First-principles data

compound  space group  case  method  remark  result
tetragonal RuSrBa2O6  I4/m  -  HISS  not the ground state  magnetic moment 0.2 μB per atom
Ti6HfNb2In3  Cmmm  -  r2SCAN+rVV10+SOC  -  V/N 18 Å³/atom
trigonal TiLi2N2  P-3m1  -  PBEsol+U  -  V/N 9 Å³/atom
hexagonal Zr4SeS  P-6m2  -  revTPSS  -  calculated band-gap energy 0.0 eV
B2PAs  P-4m2  -  PET-MAD-S 1.6 (machine-learned potential)  -  V/N 13 Å³/atom
Sc4C3  I-43d  -  PBEsol  -  formation energy per atom -0.6 eV atom⁻¹
tetragonal Sn2PdSrSi  I4mm  -  r2SCAN+rVV10  -  electronic DOS in a window of about ±0.2 eV centered on the Fermi energy 0.292 states/eV per atom
orthorhombic ZnCa2O3  Pnma  -  MACE-MPA-0+D3(BJ) (machine-learned potential)  -  V/N 13 Å³/atom
tetragonal Cu4Hg  I4/m  -2% uniaxial strain parallel to [110]  PBEsol  -  electronic DOS in a window of about ±0.2 eV centered on the Fermi energy 0.286 states/eV per atom; E_strain 1.066 meV atom⁻¹; σ (uniaxial, tension positive) -1.175 GPa
trigonal PtNbHfS6  P3m1  cell parameters taken from HfTiPtS6  LDA  -  calculated band-gap energy 0.0 eV
ScInN2  R3m  +1.5% uniaxial strain along [0001]  r2SCANh  -  calculated band-gap energy 2.2 eV
hexagonal CuBiO2  P6_3/mmc  -  PET-OMAD-S (machine-learned potential)  -  bulk modulus B 103 GPa
tetragonal Li5PO  P4/mmm  -  AFQMC  -  cohesive energy 3.216 eV atom⁻¹
cubic SnRhHfLi  F-43m  -  PBEsol  without LO-TO splitting  highest optical phonon frequency at Γ 395 1/cm
hexagonal Lu4C2SbAs  P-6m2  -  PET-OMat-S (machine-learned potential)  -  elastic stiffness c44 56.73 GPa; ν_VRH 0.262; aggregate compressional wave velocity VP 4.055 km s⁻¹; shear sound speed (polycrystalline) 2.304 km s⁻¹; Debye temperature derived from elastic moduli 282.4 K
trigonal Zn2CaBaGe2  P-3m1  -  r²SCAN  without LO-TO splitting  highest optical phonon frequency at Γ 214 1/cm
tetragonal AlGaN2  P-4m2  2.5 GPa  PET-MAD-S 1.6+D3(BJ) (machine-learned potential)  -  average lattice thermal conductivity at room temperature 123.4 W/(m·K); κL perpendicular to c at room temperature 140.4 W/(m·K); κph ∥ c at room temperature 89.30 W/(m·K); isotropic average of the lattice thermal conductivity tensor at room temperature in the absence of isotopic disorder 134.4 W/(m·K)
LiCuH  P4/mmm  -  r2SCAN+SOC  -  calculated band-gap energy 0.0 eV
monoclinic GaAg3P2O8  C2/m  cell parameters taken from Na3GaP2O8  r²SCAN  -  calculated direct band gap 2.554 eV
hexagonal Al3RhIr2Mg3  P-62m  -  r²SCAN  -  formation energy per atom -0.6 eV atom⁻¹
trigonal Al6PAs2Sb3  P3m1  -0.75% equibiaxial strain in (0001)  r²SCAN  -  V/N 25 Å³/atom
trigonal Al8CuAgW2  P312  -  EAM (force field)  doubtful: it relaxed to a cell whose proportions differ from the given one's by over 8%  bulk modulus B 91 GPa
Lu2Zn2AsSbO2  P4mm  -  r2SCAN0  -  calculated band-gap energy 1.8 eV
tetragonal ZnMg4O5  I4/m  +1% equibiaxial strain in (100)  PET-MAD-S 1.6 (machine-learned potential)  -  V/N 9 Å³/atom